Calculated properties

amorphous InGaZnO4 (cooled at 3 K/ps), In atom (bonded to 6 O at 2.08 to 2.34 Å), defect-free, quenched sample 7 | LAK on r²SCAN geometries (remark: such values missed their lab check, which had only other elements; a learned potential made the glass) | C_Q(¹¹⁵In) -222 MHz